DFT results

According to r2SCAN and HSE06, RuLa2Ba4SbO12 in C2/m has a high-frequency dielectric constant ε$_{∞}$ of 4.37, an ionic contribution to the dielectric constant of 20.8, a real part of the refractive index of 2.09, a double refraction of 0.021, an electronic zero-frequency reflectivity R(0) of 0.124 and an electronic polarizability α$_{e}$ of 40.2 Å³ per formula unit. At the r2SCAN+SOC level, electrons in the conduction band of triclinic K$_{3}$ReO$_{2}$(CN)$_{4}$ in P-1 (remark: The electrons are so heavy that they may hop rather than move in bands, which the calculation assumes) shows a Seebeck coefficient at 600 K and a carrier concentration of 1e+18 cm⁻³ of -768 μV/K, a Seebeck coefficient at 600 K and a carrier concentration of 1e+19 cm⁻³ of -570 μV/K, a Seebeck coefficient at 600 K and a carrier concentration of 1e+20 cm⁻³ of -370 μV/K and a Seebeck coefficient at 600 K and a carrier concentration of 1e+21 cm⁻³ of -162 μV/K.